Computed values

orthorhombic La3Ca3Ge4 (Amm2) by r2SCAN meta-GGA (remark: 40% if the elements aren't told apart) → largest {hkl} Wulff area fraction 22 %
Fe8Ir (I4/mmm) by r2SCAN meta-GGA (remark: 37% if the elements aren't told apart) → largest {hkl} Wulff area fraction 23 %
rhombohedral Co6Fe (R-3m) by r2SCAN meta-GGA (remark: 63% if the elements aren't told apart) → largest {hkl} Wulff area fraction 31.4 %
monoclinic RuZnO4 (P2/c) by r2SCAN meta-GGA → largest {hkl} Wulff area fraction 24 %, surface energy weighted by Wulff facet area fractions 0.668 J/m^2, 5 nm particle formation energy -1.067 eV per atom, sphericity of the Wulff shape 0.91
Fe5Si (P-3m1) by r2SCAN meta-GGA (remark: 51% if the elements aren't told apart) → largest {hkl} Wulff area fraction 29 %
tetragonal GaSc5S4 (I4/m) by r2SCAN meta-GGA (remark: 95% if the elements aren't told apart) → largest {hkl} Wulff area fraction 60 %
orthorhombic Zr2HfN (C222_1) by r2SCAN meta-GGA (remark: 58% if the elements aren't told apart) → largest {hkl} Wulff area fraction 38.1 %
orthorhombic Ni5Co7 (Pmm2) by r2SCAN meta-GGA (remark: 59% if the elements aren't told apart) → largest {hkl} Wulff area fraction 33 %